DFT results

When trigonal Ba<sub>3</sub>SrMn<sub>4</sub>O<sub>12</sub> (P-3m1) is calculated with PBE (remark: not the ground state; doubtful: the cell and its end members may not have kept one structure), the alloy formation enthalpy from the P63/mmc parent compounds SrMnO<sub>3</sub> and BaMnO<sub>3</sub> is 12.89 meV per atom. We ran HSE06 on Li2TaNbO6 (R3) and found that its theoretical energy gap is 4.92 eV. When a freestanding sheet of orthorhombic WMoSTe<sub>3</sub> (Pmc2<sub>1</sub>) (2-layer slab) is calculated with GLLB-SC, the theoretical lowest direct bandgap is 0.979 eV. We ran PBEsol on a neutral Al-on-Rh antisite defect (Al<sub>Rh</sub>) in hexagonal Rh<sub>3</sub>Al (P6<sub>3</sub>/mmc) (Rh-rich limit, 24-atom supercell) and found that its defect formation energy is 0.60 eV. We ran PBE on trigonal MnFe<sub>2</sub> (P-3m1) and found that its density of states within about 0.2 eV of the Fermi energy is 1.204 states/eV per atom, its Fermi velocity averaged over the Fermi surface is 2.824 10⁵ m/s, its spin polarization near E<sub>F</sub> is 52.25 % and its largest local spin magnetic moment μ<sub>spin</sub> is 2.038 μ_B. We ran vdW-DF-C09 on the (0 1 0) facet of monoclinic Li<sub>3</sub>Al<sub>2</sub>GaO<sub>6</sub> (C2/m) (12.8-Å-thick slab) and found that its ionization potential (IP) is 6.07 eV. When TaRhTe4 (Pmn21) is calculated with r²SCAN+D3(BJ), the density of states within about 0.4 eV of the Fermi energy is 0.246 states/eV per atom. When the (11-20) surface of SnCdTe2 (R-3m) (8.7 Å film) is calculated with PBEsol (remark: doubtful: the gap is so narrow that the bands may be crossed or inverted), the theoretical energy gap is 0.03 eV.